First-principles data

BiSbO4 [Cm, No. 8] was studied in DFT (r2SCAN), where its ΔEf equals -1.37 eV per atom.

LiSrSF [P4/nmm, No. 129] was studied in r²SCAN+SOC, where its ΔEf equals -2.79 eV per atom.